Computed values

- Na2LaCeTi4O12 (C2, monoclinic): r²SCAN+U volume 11.5 Å³ per atom
- Ca3Ga2Ge3 (Cmcm): DFT (r2SCAN) plasma frequency 2.67 eV, rms Fermi velocity 4.08 ×10⁵ m/s, resistivity times mean free path 30.6 ×10⁻¹⁶ Ω m², lowest plasma frequency 1.99 eV, highest plasma frequency 3.03 eV, resistivity times mean free path along best axis 23.8 ×10⁻¹⁶ Ω m²
- Tl2CoF6 (C2/m, monoclinic): r²SCAN+U mean Bader charge (Tl) 1.17 e, mean Bader charge (Co) 1.95 e, mean Bader charge (F) -0.72 e
- CuAl2-type dichromium boride: DFT (r2SCAN) absorption of a small sphere in water (400 to 700 nm) 9.8 μm²/μm³, absorption of a small sphere in water (700 to 1350 nm) 3.3 μm²/μm³
- Nb3Se4 (P63/m, hexagonal): DFT (r2SCAN) (remark: metallic, and in good metals electrons carry most of the heat) electronic thermal conductivity by Wiedemann Franz at 300 K 1.9 W/(m K), bulk over shear modulus 1.71, longitudinal sound speed 4.63 km/s, transverse sound speed 2.66 km/s, mean sound speed 2.95 km/s, Debye temperature 313 K, minimum lattice thermal conductivity 0.70 W/(m K)
- LaYCr2O8 (I-4m2): r²SCAN+U theoretical least direct gap 0.43 eV
- HfTa2Mo (Immm): DFT (r2SCAN) unscreened plasma energy of free electrons 5.83 eV, least unscreened plasma energy over polarisations 4.86 eV, lowest plasmon 14.11 eV, sunlight absorbed by an opaque piece 39 %, daylight through a 10 nm film 25 %, width of hyperbolic range 0.00 eV
- La2RhIr3 (R-3m): DFT (r2SCAN) states at the Fermi level 0.36 per eV per atom